We ran r2SCAN on Mn_Si at the CoSi2(111) (Si-terminated)/TaN(0001) (WC-type, N-terminated) coincidence interface (one solute atom per 0.86 nm², matched at 7:12 surface cells, rotated by 10.9°, TaN strained by -2.2% and -2.2%) (remark: not checked against measurements; an idealized interface, with no sites tried inside the TaN; a lower structure may exist; the clean interface may be only metastable; the conductor would break within itself first; the fracture surfaces are metastable) and found that its free-surface segregation energy E_seg^FS (solute on the TaN fracture surface, referenced to a substitutional site in bulk CoSi2, negative if bound) is -1.06 eV.